crystal	space group	theory	magnetization M [Bohr magnetons per atom]
Cr3C2	Cmcm	PBEsol	0.00